DFT results

Formula; Symmetry; System; measured; Method; Result
YScInN3 (yttrium scandium indium nitride); Imm2; (010) face, film thickness 7.1 Å; -; r2SCAN+D3(BJ)-ATM; electron affinity 2.34 eV
tetragonal ZrOS; P4/nmm; (100) face, film thickness 3.6 Å; -; DFT-LDA; ionization potential 6.67 eV
Rh; Fm-3m; (111) face, film thickness 4.4 Å; -; DFT (PBEsol); "mean distance to the nearest neighbour 2.611 Å; distance between the film's outermost nuclei 2.105 Å; shortest distance between two atoms 2.611 Å"
In2AlP3; P3m1; As substituting for P (next to 4 In), 1 in 12; -; PBE0@PBE; "calculated widest gap near the Fermi level 2.336 eV; calculated gap between filled and empty levels 2.336 eV"
Li2ZrMoO6 (lithium zirconium molybdenum oxide); R-3; -; -; DFT-LDA; mean electron mass 0.63 electron masses
Nb3CN2; P6322; -; -; DFT (PBEsol); volume 10.6 Å³ per atom
GaP (gallium phosphide); -; (11-20) film, approx. thickness 8 Å, N instead of the outermost P; -; DFT (PBEsol); electron affinity 4.31 eV
MoSeTe; P-6m2; neutral antisite selenium on the molybdenum sublattice (next to 6 Se), 24-atom supercell; -; rev-vdW-DF2; "mean outward shift of the defect site's first shell of neighbours 0.121 Å; largest shift of a host atom 0.184 Å"
HfV2H4 (hafnium vanadium hydride); I41/a; -; -; r2SCAN meta-GGA; "lattice constant a 5.390 Å; lattice constant c 7.790 Å; density 8.346 g/cm³; mean distance to the nearest neighbour 1.822 Å; mean distance from Hf to its 8 nearest neighbours 2.027 Å"
greenockite (CdS); -; (11-20) face, film thickness 6.3 Å; bulk CdS (greenockite, P63mc): band gap 2.4 eV; HSE06@PBE; calculated band gap 2.86 eV
AuZnGa; -; (10-10) film, about 12 Å thick (on the ordered crystal's own axes), with Ag for the outermost Au; -; r2SCAN meta-GGA; density of states within about 0.2 eV of the Fermi level 0.322 states/eV per atom
Al4N3F3; C2; (100) face, film thickness 16.4 Å; -; HSE06@PBE; calculated smallest direct gap 2.959 eV